First-principles data

At the RPBE ΔSCF on r²SCAN+rVV10 geometries level, a surface Mo atom (bonded to 10 Mo, and to Si of the adsorbate; level with the adsorbate-free surface's top heavy atom; one of 2 alike) beside intact adsorbed SiF2 on adsorbate-free Mo(110) (coverage 0.89 × 10¹⁴ cm⁻²) (remark: its lab check passed, but had no case like this) shows a Mo 3d5/2 binding energy (referenced to the Fermi level, calibrated to one measured line) of 227.56 eV and a Mo 3d5/2 BE shift from the substrate signal of -0.34 eV.